DFT results

With r2SCAN, we obtain for the (10-12) NaPd3B surface (P6/mmm) a surface formation energy of 1.3 J/m².

Calculations on LiY3Te4 (I4/mmm) with r2SCAN+rVV10 yield a D_calc of 5.71 g cm⁻³, a decomposition energy (negative if stable) of 7 meV per atom, an E_coh of 4.64 eV atom⁻¹ and a density of states at the Fermi level of 0.38 per eV per atom.

With r2SCAN, we obtain for Ca2Rh3 (Cmce) (remark: the magnetic order is undecided) a total magnetic moment per atom of 0.0 μB/atom.

Calculations on PbZr8Ge7O32 (I-4) (spin polarisation off) with HSE06 yield an atomic volume of 11 A^3/atom.

With r2SCAN, we obtain for Ni5(PO4)4 (P-1) a maximum local moment m_max of 1.78 Bohr magnetons, a magnetisation μ0M of 0.00 T, a spin polarization ratio at the Fermi energy (absolute value) of 0.00 % and a min(E_non-FM) − EFM of -18 meV per magnetic atom.

As measured, CaGe4O9 (hexagonal) has a density of 4.61 g/cm³. With HSE06, we obtain for CaGe4O9 (P321) a calculated smallest direct gap of 5.19 eV, a calculated Eg (with SOC) of 5.13 eV, a D_calc of 4.57 g cm⁻³ and a decomposition energy (negative if stable) of 49 meV per atom.

Calculations on the (010) Ag16Cd8ZrSi7S32 surface (Cm) with r2SCAN (remark: perhaps lowered by a distortion) yield a surface formation energy of 0.5 J/m².

With r2SCAN, we obtain for Hf4NiGe4 (C2/m) a bulk elastic modulus of 150 GPa.

Calculations on the (20-1) face of ZnNi2O3(O2) (C2/m) with r2SCAN yield a vacuum work function of 5.9 eV.

With r2SCAN+rVV10, we obtain for In5SnSb3Te (C2221) a formation energy per atom of -0.2 eV atom⁻¹.

Calculations on Cd2SnGeP4 (I-4) with evGW0 yield a calculated electronic band gap of 1.4 eV.

With r2SCAN+rVV10, we obtain for interstitial Be in HgCdTe2 (R3m) (remark: with the framework broken) an Eb of one added Be atom of -0.99 eV.